DFT results

a-InGaZnO4 (cooling rate 270 K/ps), O atom (neighbours Ga at 1.91 Å (which has 4 O), Ga at 1.91 Å (3 O), Zn at 2.06 Å (4 O), In at 2.39 Å (6 O); 3.64 Å from the defect) at an O vacancy holding one H (charge 0; as H on metal; the missing O was bonded to 1 In, 1 Ga and 2 Zn; nearest metals Ga at 1.8 Å, Zn at 2.1 Å, In at 2.4 Å, Zn at 2.6 Å and Ga at 2.6 Å) / r2SCAN (remark: a learned potential made the glass; this form is never the stable one in HSE06) / s-projected atomic spin population (PAW sphere) 0.003 electrons / p-orbital spin population in the atom's PAW sphere 0.048 electrons
amorphous In-Ga-Zn oxide (In:Ga:Zn = 1:3:2), Zn atom (neighbours O at 1.89, 1.90, 2.12 and 2.19 Å; nearest metal Ga at 2.87 Å; 3.87 Å from the defect) at an O vacancy (charge +1; the missing O was bonded to 2 Ga and 1 Zn; nearest metals Ga at 1.9 Å, Ga at 1.9 Å, Zn at 2.8 Å, Ga at 3.2 Å and Ga at 3.3 Å) / HSE06 on r2SCAN geometries (remark: a learned potential made the glass; this form is never the stable one in HSE06) / s-projected atomic spin population (PAW sphere) -0.001 electrons / p-orbital spin population in the atom's PAW sphere -0.001 electrons / net spin of d character in the atom's projector augmented-wave sphere 0.000 electrons